Computed values

Within DFT (r2SCAN), orthorhombic Hf$_{3}$Ga$_{4}$ (Cmcm, #63) is found to have an imaginary part of the interband dielectric function at 0.5 eV of 60, an imaginary part of the interband dielectric function at 0.75 eV of 29, an imaginary part of the interband dielectric function at 1 eV of 20, an imaginary part of the interband dielectric function at 1.25 eV of 19, an imaginary part of the interband dielectric function at 1.5 eV of 18 and an imaginary part of the interband dielectric function at 2 eV of 21. Within r²SCAN+U+rVV10, monoclinic CoBrF (C2/m, #12) is found to have an atomic volume of 18.3 Å³ per atom. Within DFT (r2SCAN), tetragonal ScPd$_{3}$Al$_{2}$ (P4/mmm, #123) is found to have a rigidity modulus of 48.3 GPa, a Young's modulus E of 131 GPa, a Poisson's ratio of 0.35, a mass per unit volume of 7.54 g/cm3, a bulk modulus of 149 GPa and an elastic anisotropy index Aᵁ of 2.5. Within DFT (r2SCAN), orthorhombic NbAl$_{2}$ (Cmmm, #65) is found to have a resistivity–mean free path product along the worst axis of 16.6 ×10⁻¹⁶ Ω m². Within r²SCAN + spin-orbit coupling, monoclinic NaGa(NH$_{2}$)$_{4}$ (sodium tetraamidogallate) (P2$_{1}$/c, #14) is found to have a valence-band spin splitting of 0.00 meV, a spin-splitting parameter α of the valence band of 0.00 eV Å, a spin-splitting energy ΔE (CB) of 0.00 meV and a conduction-band spin-splitting constant α of 0.00 eV Å. Within r²SCAN shifted to the HSE06 gap, trigonal CuRhF$_{6}$ (P$\bar{3}$1c, #163) is found to have a real part of the refractive index at 589 nm with the electric field perpendicular to c of 0.76 and a c-axis refractive index at 589 nm of 0.28. Within DFT (r2SCAN), tetragonal FeCo$_{15}$Ni$_{4}$ (P4/mmm, #123) is found to have a net spin moment of 1.67 μB/atom. trigonal Ag$_{2}$Ga$_{7}$ (P$\bar{3}$1m, #162) was studied in DFT (r2SCAN), where its L* (CIELAB colour) equals 93, its a* value equals 0.00, its CIE 1976 b* coordinate equals 0.00 and its CIE 1976 a,b chroma equals 0.00.